potassium cobalt selenide (KCo<sub>2</sub>Se<sub>3</sub>) [#63] by r2SCANh (remark: the magnetic order is undecided) => magnetization M 0.00 μB/atom
Tb<sub>4</sub>Mg<sub>3</sub>Co<sub>2</sub> intermetallic [#10] by DFT-r2SCAN (remark: 4f moments left out) => magnetization M 0.00 μB/atom
CaAl<sub>2</sub>Ge<sub>2</sub>O<sub>8</sub> [#147] by DFT-r2SCAN => magnetization M 0.00 μB/atom
beta-Y<sub>5</sub>Mg<sub>24</sub> by DFT-PBEsol => magnetization M 0.00 μB/atom
Sc4Zr3O12 [P-1] by DFT-r2SCAN => magnetization M 0.00 μB/atom
ScAu2Al [Fm-3m] by DFT (LDA) => magnetization M 0.00 μB/atom
chromium oxide (Cr<sub>5</sub>O<sub>12</sub>) [#60] by r2SCAN+U => magnetization M 0.00 μB/atom
Bi2CuO4 [P4/ncc] by r2SCAN+U => magnetization M 0.00 μB/atom
Fe<sub>2</sub>GeO<sub>5</sub> [#2] by r2SCAN+U => magnetization M 0.00 μB/atom
dysprosium aluminum silicide (Dy<sub>2</sub>Al<sub>3</sub>Si<sub>2</sub>) [#12] by DFT-r2SCAN (remark: 4f moments left out) => magnetization M 0.00 μB/atom
lithium phosphide (Li<sub>3</sub>P<sub>11</sub>) [#146] by r2SCAN+rVV10 => magnetization M 0.00 μB/atom
alpha-tellurium(IV) oxide by DFT-r2SCAN => magnetization M 0.00 μB/atom